DFT results

At the DFT (r2SCAN) level, ZrTiGa [P4/nmm, No. 129] shows a CIE L* of 75, a redness (a*) of 1, a CIE 1976 b* coordinate of 1 and a CIELAB chroma C* of 2.